Calculated properties

At the LDA level, PdCoO2 delafossite shows an average Fermi velocity of 4.797 10⁵ m/s.